Calculated properties

| compound | space group | system | theory | remark | result |
|---|---|---|---|---|---|
| AgCu6 | R-3 | (11-20) surface, 6.8 Å film | DFT (r2SCAN) | - | surface energy 1.62 J/m^2 |
| monoclinic SeTe₃Zr₂ | Pm, no. 6 | - | MS1 | - | calculated band gap 0.00 eV |
| orthorhombic NbPt₁₂Ta₃ | Fmm2, no. 42 | - | DFT (r2SCAN) | - | crystal density 19.80 g/cm³; avg. NN distance r_NN 2.776 Å; lattice parameter a 9.170 Å; b 11.14 Å; c 9.781 Å; mean nearest-neighbour (NN) distance of tantalum for a coordination number of 12 2.801 Å |
| trigonal N₃ScZr₂ | P3̄m1, no. 164 | (101̄0) slab, 5.5-Å-thick slab | DFT (PBEsol) | - | surface energy 3.30 J/m^2 |
| monoclinic BiMg₅Rh₆ | C2/m, no. 12 | neutral Mg antisite on the Rh site (Mg(Rh)) (8-fold site), 36-atom simulation cell | DFT (r2SCAN) | - | density of states within about 0.4 eV of the Fermi energy 0.273 states/eV per atom |
| monoclinic Al₂Te₅ | C2/m, no. 12 | - | HSE06+D3 | - | calculated band gap 1.46 eV |
| rhombohedral CGeTi₂ | R3̄m, no. 166 | neutral native C interstitial (Cᵢ), 28-atom cell, chemical potentials of the pure elements | DFT (LDA) | doubtful: it includes the strain energy of another functional's geometry | defect formation enthalpy ΔH_f 1.45 eV |
| Fe2Ir | Cmcm | (001) surface, 10.1 Å film | hybrid DFT (HSE06) | not the ground state | density of states within about 0.2 eV of the Fermi energy 0.344 states/eV per atom; spin polarization near E_F -23.05 %; maximum atom-resolved spin moment 3.323 μ_B |
| Ba2Au3Zn4Ge | P-4m2 | neutral Au interstitial, 30-atom cell | rev-vdW-DF2 | - | density of states within about 0.4 eV of the Fermi energy 0.438 states/eV per atom |
| orthorhombic Ca₂Ga₂O₅ | Ima2, no. 46 | S atom occupying an O lattice site (S(O)) (6-fold site), 1 in every 20 substituted | hybrid DFT (HSE06) | - | lattice parameter a 14.50 Å; b 5.750 Å; c 5.478 Å; average distance from the dopant site to its 2 nearest neighbors 2.261 Å; relative change in volume per atom 4.784 % |
| H₂LiN | - | Ni atom occupying a Li lattice site (Ni(Li)) in a sheet, doped with 25% nickel | DFT (LDA) | - | calculated energy gap between occupied and unoccupied states 0.000 eV |
| trigonal InSb₄Te₇ | P3̄m1, no. 164 | neutral B interstitial defect (Bᵢ), 36-atom cell, chemical potentials of the pure elements | PET-MAD-S 1.6 (machine-learned potential) | doubtful: it includes the strain energy of another functional's geometry | defect formation enthalpy ΔH_f 2.46 eV |
| trigonal GePt₂ | P31m, no. 157 | Cu atom occupying a Ge lattice site (Cu(Ge)) (site 1 of 2), 1 in every 9 substituted | MS2 | doubtful: it includes the strain energy of another functional's geometry | substitution energy 1.63 eV |
| NbW3Se6Te2 | P3m1 | Bi substituting for Te (site 1 of 2), 1 in 6 | PET-OMAD-S (machine-learned potential) | doubtful: it includes the strain energy of another functional's geometry | substitution energy 0.91 eV |
| cubic GaNi₂Sc | Fm3̄m, no. 225 | (110) slab, 10.5-Å-thick slab | hybrid DFT (HSE06) | doubtful: it includes the strain energy of another functional's geometry | surface energy 1.46 J/m^2 |
| orthorhombic AuIn₄IrSr₂ | Amm2, no. 38 | (010) slab, 6.7-Å-thick slab | DFT (LDA) | - | electron work function 3.09 eV |
| cubic MgPd₂Zr | Fm3̄m, no. 225 | (110) slab, 9.2-Å-thick slab | DFT (PBEsol) | - | electron work function 3.98 eV |
| Co5Ga6 | Immm | (001) surface, 6.0 Å film | DFT (PBEsol) | - | surface energy 1.66 J/m^2 |
| Ga₂SeTe | - | ultrathin sheet | DFT (r2SCAN) | - | ionization potential (IP) 5.70 eV |
| cubic AlFeMnW | F4̄3m, no. 216 | (110) slab, 10.3-Å-thick slab | SOGGA | - | density of states within about 0.2 eV of the Fermi energy 0.714 states/eV per atom; spin polarization near E_F -25.27 %; maximum atom-resolved spin moment 2.419 μ_B |
| trigonal CNNbTa | P3m1, no. 156 | - | MACE-MPA-0 (machine-learned potential) | - | G_Hill 107.2 GPa; aggregate Young's modulus Y (VRH) 286.1 GPa; elastic constant C11 481.1 GPa; elastic constant C12 205.7 GPa; elastic constant C13 162.1 GPa; elastic constant C33 571.7 GPa |
| rhombohedral Ge₂Mg₂Rh₃ | R3̄m, no. 166 | - | r2SCAN+SOC | doubtful: it includes the strain energy of another functional's geometry | E_form -0.56 eV per atom |
| tetragonal AlCu₂Sc₃ | P4/mmm, no. 123 | - | DFT (r2SCAN) | - | mean atomic volume 17.8 Å³ per atom |
| AgCu2Sn4 | - | (10-11) film, about 7 Å thick (on the ordered crystal's own axes), with Bi for the outermost Sn | hybrid DFT (HSE06) | - | calculated band gap 0.00 eV |